compound  symmetry  functional  cohesive energy by diffusion Monte Carlo [eV per atom]  experiment
Rb$_2$Te$_2$  Pbam  diffusion Monte Carlo on cohesion (with LDA's fixed nodes)  2.67  -
hibonite (calcium hexaaluminate)  -  diffusion Monte Carlo on cohesion (with LDA's fixed nodes)  6.42  -
Ca$_2$ScSbO$_6$  P2$_1$/c  diffusion Monte Carlo on cohesion (with LDA's fixed nodes)  5.76  -
BaZnF4  Cmc21  diffusion Monte Carlo on cohesion (with LDA's fixed nodes)  4.52  -
Sr2MgTeO6  C2/m  diffusion Monte Carlo on cohesion (with LDA's fixed nodes)  4.798  -
MgP$_2$  Pna2$_1$  diffusion Monte Carlo on cohesion (with LDA's fixed nodes)  3.20  -
C6H3O4N2Cl  P21/c  diffusion Monte Carlo on cohesion (with LDA's fixed nodes)  4.67  -
Ba$_2$SeO$_5$  I4mm  diffusion Monte Carlo on cohesion (with LDA's fixed nodes)  4.58  -
BaSeF  C2/m  diffusion Monte Carlo on cohesion (with LDA's fixed nodes)  4.68  -
BaSn$_2$Br$_6$  P$\bar{3}$1m  diffusion Monte Carlo on cohesion (with LDA's fixed nodes)  3.22  -
wadeite (K$_2$ZrSi$_3$O$_9$)  -  diffusion Monte Carlo on cohesion (with LDA's fixed nodes)  6.24  -
Y$_3$AlO$_6$  Cmc2$_1$  diffusion Monte Carlo on cohesion (with LDA's fixed nodes)  7.12  -
double perovskite NaBa$_2$IO$_6$  -  diffusion Monte Carlo on cohesion (with LDA's fixed nodes)  4.21  -
Sr2Bi2Se5  P-3m1  diffusion Monte Carlo on cohesion (with LDA's fixed nodes)  3.57  -
glauberite (sodium calcium sulfate)  -  diffusion Monte Carlo on cohesion (with LDA's fixed nodes)  4.63  -
CaSi2O5  P-1  diffusion Monte Carlo on cohesion (with LDA's fixed nodes)  6.37  -
YSb$_3$S$_6$  P2$_1$/m  diffusion Monte Carlo on cohesion (with LDA's fixed nodes)  3.802  -
CsBaPO$_4$  P2$_1$/m  diffusion Monte Carlo on cohesion (with LDA's fixed nodes)  5.30  -
NaCl-type lithium bromide  -  diffusion Monte Carlo on cohesion (with LDA's fixed nodes)  3.33  cohesive energy 614 kJ/mol, or 3.18 eV per atom (heats of formation)
BaAl$_4$Se$_7$  Pc  diffusion Monte Carlo on cohesion (with LDA's fixed nodes)  4.16  -
LiAlGeS$_4$  I$\bar{4}$  diffusion Monte Carlo on cohesion (with LDA's fixed nodes)  4.00  -
SbSOF$_9$  Pnma  diffusion Monte Carlo on cohesion (with LDA's fixed nodes)  3.44  -
NaC3H10P2O7N·H2O  P-1  diffusion Monte Carlo on cohesion (with LDA's fixed nodes)  4.25  -
eitelite Na$_2$Mg(CO$_3$)$_2$  -  diffusion Monte Carlo on cohesion (with LDA's fixed nodes)  5.28  -